Calculated properties

1. Hf3MoC4 in I4/mmm, no. 139: GGA-PBEsol elastic constant C33 577.2 GPa, elastic constant C44 172.8 GPa, Poisson's ratio (Hill average) 0.207, longitudinal speed of sound in a polycrystal 6.659 km/s, transverse speed of sound in a polycrystal 4.046 km/s, elastic Debye temperature 587.8 K
2. AlAuB4 in P6/mmm, no. 191, at 12 GPa: HSE calculated band gap 0.00 eV